formula; case; method; remark; co-adsorption energy of both molecules before reaction (negative if bound) [eV]; reaction energy (from the separated reactants to the separated products) [eV]; reaction energy (from the separated reactants to the adsorbed products, before desorption) [eV]; desorption energy of the gaseous product [eV]
OH-terminated α-cristobalite SiO2(101) (4.9 single silanols/nm²); "etch step (*CH2)2(*O)SiF + HF(g) + HF(g) → (*CH2)(*O)SiF2 + *CH3 + HF(g) (HF breaking the Si-C back bond, with a second HF as the proton's relay; CH2 in place of two of the site's O neighbours), cell area 1.63 nm²"; HSE06-D3(BJ)//r2SCAN+rVV10; not checked against measurements; -1.16; -0.83; -1.20; 0.37